Crystal & System & Method & Remark & Result \\
\hline
Ga-Zn-O in the amorphous phase (Ga:Zn at. ratio 1:1) & O atom (neighbours Ga at 1.82 Å (which has 4 O), Zn at 1.89 Å (3 O), Ga at 1.91 Å (4 O); 2.81 Å from the defect) at an O vacancy (charge 0; the missing O was bonded to 2 Ga and 1 Zn; nearest metals Zn at 1.4 Å, Ga at 1.7 Å, Ga at 3.0 Å, Ga at 3.1 Å and Ga at 3.4 Å), 1 eV broadening, energy scale calibrated to ZnO's measured peak & LAK with a full core hole on r2SCAN geometries & such values missed their lab check; a learned potential made the glass & O K-edge absorption threshold (taken at a cross-section of 0.25 Mb) 532.46 eV; intensity-weighted mean energy of the O K-edge absorption (528–548 eV) 538.78 eV; 1st peak energy in O K-XANES (of 4 peaks) 534.0 eV; O K-edge absorption peak energy (2nd of 4 peaks) 535.5 eV; O K-edge photoabsorption peak location (no. 3 of 4) 538.3 eV; O K-edge XAS peak position (4th of 4 peaks) 545.9 eV \\
low-density amorphous InGaZnO₄ (5.24 g/cm³) & O atom (neighbours Ga at 1.91 Å (which has 4 O), In at 2.18 Å (5 O), In at 2.22 Å (6 O), In at 2.23 Å (6 O)), defect-free, quenched sample 8, 1 eV broadening, energy scale calibrated to ZnO's measured peak & r2SCAN with half a core hole & such values missed their lab check; a learned potential made the glass & O K-edge absorption threshold (taken at a cross-section of 0.25 Mb) 532.00 eV; intensity-weighted mean energy of the O K-edge absorption (528–548 eV) 538.64 eV; 1st peak energy in O K-XANES (of 2 peaks) 534.4 eV; O K-edge absorption peak energy (2nd of 2 peaks) 538.8 eV \\